Calculated properties

formula & case & functional & remark & result \\
\hline
Si-doped t-HfO₂ (P42/nmc) at 6.25% of cation sites, with dopants filling successive neighbouring cation planes perpendicular to the polar-phase c axis & stress-free, Hf30Si2O64 cell & r²SCAN+rVV10 & the tetragonal cell is distorted, and is tetragonal only on average & ρ 10.159 g/cm3 \\
monoclinic (P21/c) HfO2 with Sc on 6.25% of the cation sites and compensating vacancies on 1.56% of the O sites & clamped to the polar phase's (001) plane at +2% biaxial strain, in its own lowest orientation, one quasi-random Hf30Sc2O63 cell & r²SCAN+rVV10 & - & ρ 9.733 g/cm3; effective polar phonon frequency 346 cm-1 \\
solid Mn(C5H5)(CO)3 & molecular crystal, space group P21/c, 4 formula units per primitive cell & rev-vdW-DF2 & - & ρ 1.756 g/cm3; unique-axis cell parameter 6.916 Å; lowest optical phonon frequency at Γ 22 cm-1 \\
solid Zr(C14H24N)(C7H7) (C14H24N has SMILES Cc1c(C(C)(C)C)[n-]c(C(C)(C)C)c1C, C7H7 has SMILES C1=CC=C[CH-]C=C1) & molecular crystal, space group P212121, 4 formula units per primitive cell & rev-vdW-DF2 & - & ρ 1.376 g/cm3; shortest lattice parameter 9.533 Å; middle lattice constant 13.813 Å; max(a, b, c) 14.251 Å \\
solid W(C16H20)H2 (C16H20 has SMILES CC(C)(c1ccc[cH-]1)C(C)(C)c1ccc[cH-]1) & molecular crystal, space group C2/c, 4 formula units per primitive cell, hypothetical packing copied from the Mo analogue & rev-vdW-DF2 & - & ρ 2.060 g/cm3; unique-axis cell parameter 7.551 Å \\
(Mg, Ti)-codoped w-GaN with Mg on 4.17% and Ti on 4.17% of cation sites & stress-free, one quasi-random Ga44Mg2Ti2N48 cell & r²SCAN+rVV10 & - & ρ 5.895 g/cm3; effective IR-active phonon frequency for E ⊥ c 552 cm-1; c-axis effective polar phonon wavenumber 526 cm-1 \\
La-substituted wurtzite AlN (8.33% cation-site substitution) & (0001) film at +3% biaxial strain, one quasi-random Al44La4N48 cell & r²SCAN+rVV10 & - & ρ 3.619 g/cm3; effective IR-active phonon frequency for E ⊥ c 547 cm-1; c-axis effective polar phonon wavenumber 498 cm-1 \\
Gd-substituted wurtzite GaN (25% cation-site substitution) & stress-free, one quasi-random Ga36Gd12N48 cell & r²SCAN+rVV10 & - & ρ 6.814 g/cm3; effective IR-active phonon frequency for E ⊥ c 490 cm-1; c-axis effective polar phonon wavenumber 428 cm-1 \\